First-principles data

When Gd-doped wurtzite AlN with Gd on 33.3% of cation sites (zero stress, one Al32Gd16N48 SQS supercell, coherent switching path through the planar layered-hexagonal structure) is calculated with DFT-r2SCAN (remark: not checked against measurements), the switching barrier E_b is 254.2 meV per formula unit and the end-point energy difference of the switching path (final minus initial) at fixed dopant arrangement is 2.5 meV per formula unit.

When polar orthorhombic HfO2 (space group 29) with a cation-site Ti fraction of 6.25% ((111)-oriented film at -3% epitaxial strain, biaxial, one Hf30Ti2O64 special quasirandom structure, uniform switching through the t-phase) is calculated with DFT (LDA) (remark: not checked against measurements), the switching barrier E_b is 47.8 meV per formula unit, the end-point energy difference of the switching path (final minus initial) at fixed dopant arrangement is -3.0 meV per formula unit and the P_sp (half the switching charge along c) is 63.4 μC cm⁻².

We ran HSE06 on r2SCAN+rVV10 geometries on polar orthorhombic HfO2 (space group 29) with a cation-site Te fraction of 12.5% (zero stress, single Hf28Te4O64 SQS, homogeneous polarization switching via the tetragonal phase) (remark: not checked against measurements; the tetragonal structure is distorted) and found that its switching barrier E_b is 101.6 meV per formula unit.

When In-doped wurtzite Al0.83Sc0.17N with In on 8.33% of cation sites (zero stress, one Al36Sc8In4N48 SQS supercell, coherent switching path through the planar layered-hexagonal structure) is calculated with r2SCAN+rVV10 (remark: not checked against measurements), the switching barrier E_b is 183.8 meV per formula unit, the end-point energy difference of the switching path (final minus initial) at fixed dopant arrangement is 2.8 meV per formula unit and the P_sp (half the switching charge along c) is 122.2 μC cm⁻².

We ran DFT (LDA) on polar orthorhombic (Pca21) ZrO2 with Mg on 3.12% of the cation sites and compensating vacancies on 1.56% of the O sites ((111) film at +2% biaxial strain, one quasi-random Zr31MgO63 cell, uniform polarization reversal through the tetragonal structure) (remark: not checked against measurements) and found that its switching barrier E_b is 16.4 meV per formula unit, its end-point energy difference of the switching path (final minus initial) at fixed dopant arrangement is 4.7 meV per formula unit and its P_sp (half the switching charge along c) is 46.0 μC cm⁻².

We ran r2SCAN+rVV10 on polar orthorhombic (Pca21) Hf0.5Zr0.5O2 with La on 6.25% of the cation sites and compensating vacancies on 1.56% of the O sites ((111) film at +1% biaxial strain, one quasi-random Hf15Zr15La2O63 cell, uniform polarization reversal with the polar and spacer layers swapping roles) (remark: not checked against measurements) and found that its switching barrier E_b is 44.7 meV per formula unit, its end-point energy difference of the switching path (final minus initial) at fixed dopant arrangement is 24.4 meV per formula unit, its P_sp (half the switching charge along c) is 43.7 μC cm⁻² and its OOP spontaneous polarization is 25.1 μC cm⁻².

When wurtzite GaN doped with Sc (25% of all cation sites), with the dopants restricted to alternating c-planes (stress-free conditions, Ga36Sc12N48 computational cell, concerted polarization reversal of the whole cell via the layered hexagonal geometry) is calculated with r2SCAN+rVV10 (remark: not checked against measurements), the switching barrier E_b is 283.9 meV per formula unit and the end-point energy difference of the switching path (final minus initial) at fixed dopant arrangement is 0.1 meV per formula unit.

When Hf0.5Zr0.5O2 (polar orthorhombic Pca2₁) doped with Mg on 3.12% of the cation sublattice and charge-balanced by vacancies on 1.56% of O sites ((001) film, -3% biaxial strain, Zr16Hf15MgO63 SQS cell, homogeneous polarization switching via Pbcm with O crossing the cation planes) is calculated with r2SCAN+rVV10 (remark: not checked against measurements), the switching barrier E_b is 104.7 meV per formula unit, the end-point energy difference of the switching path (final minus initial) at fixed dopant arrangement is 1.0 meV per formula unit and the P_sp (half the switching charge along c) is 64.5 μC cm⁻².